Calculated properties

[a mean-field microkinetic model on optB88-vdW//rev-vdW-DF2 (worse than guessing on published processes)] thermal ALD of TaSi2 on Si-terminated TaSi2(10-12) from Ta(CH3O)5, then SiH4, doses: 10 Pa for 2 s then 100 Pa for 10 s, with 5 s purges (remark: this model missed its lab check; growth from the precursor alone may be false; the model has no sink for the precursor's carbon, so any that stays limits growth; saturation is unsure, as dense layers rebuild the surface; no growth of TaSi2, with solid SiC favoured; that may be false, as this functional puts deposition too far uphill; not yet steady): net areal density of Si atoms added per cycle at 300 °C = 0.0082 atoms/nm², net areal density of Ta atoms added per cycle at 300 °C = 0.00 atoms/nm²
[a mean-field microkinetic model on optB88-vdW//rev-vdW-DF2 (worse than guessing on published processes)] thermal ALD of WSi2 on the Si-terminated (112) face of WSi2 in its tetragonal structure (WCl5 pulse, then SiH4 pulse, then H2 pulse), doses: 10 Pa for 2 s then 100 Pa for 10 s then 100 Pa for 10 s, with 5 s purges (remark: this model missed its lab check; some by-products' volatility is assumed; saturation is unsure, as dense layers rebuild the surface; no growth of WSi2; that may be false, as this functional puts deposition too far uphill): net areal density of Si atoms added per cycle at 100 °C = 0.00 atoms/nm², net areal density of W atoms added per cycle at 100 °C = 0.00 atoms/nm², net areal density of Si atoms added per cycle at 200 °C = 0.00 atoms/nm², net areal density of W atoms added per cycle at 200 °C = 0.00 atoms/nm²
[a mean-field microkinetic model on optB88-vdW//rev-vdW-DF2 (worse than guessing on published processes)] thermal ALD of TiSi2 on Si-terminated C49-TiSi2(021) (axes a < c < b) from Ti(N(CH3)2)4, then Si2H6, doses: 10 Pa for 2 s then 100 Pa for 10 s, with 5 s purges (remark: this model missed its lab check; the model has no sink for the precursor's carbon, so any that stays limits growth; no growth of TiSi2, with solid Si3N4 favoured; that may be false, as this functional puts deposition too far uphill): net areal density of Si atoms added per cycle at 200 °C = 0.00 atoms/nm², net areal density of Ti atoms added per cycle at 200 °C = 0.00 atoms/nm², net areal density of Si atoms added per cycle at 300 °C = 0.00 atoms/nm², net areal density of Ti atoms added per cycle at 300 °C = 0.00 atoms/nm², net areal density of Si atoms added per cycle at 400 °C = 0.0054 atoms/nm², net areal density of Ti atoms added per cycle at 400 °C = 0.00 atoms/nm²